Calculated properties

Q: What does r2SCAN+rVV10 give for CaGa2Ge2O8 (P-1)?
A: The bulk modulus B_0 is 71 GPa.

Q: What does r²SCAN give for TmTaGe (P4/nmm, no. 129)?
A: The bulk modulus B_0 is 120 GPa.

Q: What does r²SCAN give for TaNbC2 (R-3m)?
A: The bulk modulus B_0 is 325 GPa.

Q: What does r2SCAN+rVV10 give for MgHg2ZnSe4 (I-4, no. 82)?
A: The bulk modulus B_0 is 56 GPa.

Q: What does r2SCAN+rVV10 give for Cs2MnSnTe4 (Fddd, no. 70)?
A: The bulk modulus B_0 is 14 GPa.

Q: What does r²SCAN give for BiAuO2 (C2/c, no. 15)?
A: The bulk modulus B_0 is 18 GPa.

Task: estimate the r2SCAN+U result for Li4Mn3O8 (R-3m).
Answer: bulk modulus B_0 118 GPa

Task: estimate the r2SCAN+U result for ScMoO4 (Pbcn, no. 60).
Answer: bulk modulus B_0 184 GPa

Task: estimate the r²SCAN result for Li2PdGa (F-43m, no. 216).
Answer: bulk modulus B_0 75 GPa

Q: What does r²SCAN give for Ca4OsN4 (P-1)?
A: The bulk modulus B_0 is 99 GPa.

Q: What does PBEsol give for SrPt6As2 (Pa-3)?
A: The bulk modulus B_0 is 171 GPa.

Q: What does r²SCAN give for ScTaN2 (P63/mmc, no. 194)?
A: The bulk modulus B_0 is 293 GPa.

Q: What does r2SCAN+rVV10 give for Ba3Pb2(BO3)3Cl (C2221, no. 20)?
A: The bulk modulus B_0 is 60 GPa.

Task: estimate the r²SCAN result for Ti2WGa (P4/mmm).
Answer: bulk modulus B_0 160 GPa

Task: estimate the r²SCAN result for Y2AsO (Pmmn).
Answer: bulk modulus B_0 91 GPa

Q: What does r²SCAN give for BaZnSbF (P4/nmm)?
A: The bulk modulus B_0 is 47 GPa.